Computed values

La8Sc7MoO24 (P-1), (01-1) surface
functional: r2SCAN meta-GGA
remark: may be polar
surface energy σ: 1.5 J/m2

TiW3 (Fm-3m), dilute Mo solute
functional: r2SCAN meta-GGA
Mo solution enthalpy: -0.30 eV
solution enthalpy ΔH$_{sol}$ of Mo at the solid solubility limit: -0.04 eV
V(cell with one Mo solute) − V(pristine cell): -0.1 Å3